Calculated properties

- intermediate of the gas-phase ligand exchange Rh(EtCp)(chd) + AlCl3 → Rh(chd)Cl + Al(EtCp)Cl2, singlet, with both the old and the new bonds; chd: 1,3-cyclohexadiene: PW6B95-D3(BJ)//ωB97X-D3(BJ) (remark: not checked against measurements) enthalpy relative to the separated reactants at 298 K -44.4 kJ/mol
- reactant complex of the gas-phase abstraction Ru(MeCp)2 + CH3 → Ru(cyclo[C(CH2)CHCHCHCH])(MeCp) + CH4, multiplicity: doublet: r2SCAN-D4//ωB97X-D3(BJ) (remark: not checked against measurements) enthalpy relative to the separated reactants at 298 K 0.6 kJ/mol